First-principles data

When Ge incorporated on the Cu sublattice (Ge(Cu)) in chalcopyrite CuBSe2 [I-42d, No. 122] (1 out of 10) is calculated with DFT (PBEsol), the ΔE_sub is 2.93 eV. We ran DFT (PBEsol) on Hf incorporated on the Sc sublattice (Hf(Sc)) in ScCu3Ga2 [P63/mmc, No. 194] (1 out of 6) and found that its ΔE_sub is 0.33 eV. When Sb incorporated on the Sn sublattice (Sb(Sn)) (next to 6 S) in NbSnS3Se [P3m1, No. 156] (1 out of 6) is calculated with BEEF-vdW (remark: doubtful: it includes the strain energy of another functional's geometry), the ΔE_sub is 0.99 eV. When In incorporated on the Au sublattice (In(Au)) in L12 AuCu3 (1 out of 8) is calculated with optB86b-vdW (remark: doubtful: it includes the strain energy of another functional's geometry), the ΔE_sub is 0.45 eV.